Computed values

We ran LAK on r²SCAN geometries on an O atom (bonded to 3 In and 1 Zn; 3.66 Å from the defect) at an O vacancy (charge 0; the missing O was bonded to 1 In and 3 Zn; nearest metals In at 1.5 Å, Zn at 2.0 Å, Zn at 2.1 Å, Zn at 2.2 Å and Ga at 3.9 Å) in amorphous form of InGaZnO4 (remark: such values missed their lab check; a learned potential made the glass) and found that its ¹⁷O quadrupole coupling C_Q (eQV_zz/h) is 2.38 MHz.